DFT results

| formula | system | functional | remark | result |
|---|---|---|---|---|
| antiparallel bilayer of GaSe in AbbA CbbC stacking | anion positions in capital letters, lowest atomic plane first | DFT (LDA) | not checked against measurements | energy relative to AbbA BaaB stacking 0.40 meV per unit cell; interlayer distance between facing atomic planes 3.066 angstrom; in-plane rigid-layer mode frequency 14.6 1/cm; interlayer breathing mode of rigid layers 23.5 1/cm |
| an antiparallel bilayer of InSe midway between AbbA BaaB and AbbA CbbC stacking | sites lettered from the bottom, anions in capitals | HSE06-D3(BJ) on r²SCAN+rVV10 geometries | not checked against measurements; sensitive to the layer spacing, which this method didn't relax | energy relative to AbbA BaaB stacking 23.46 meV per unit cell |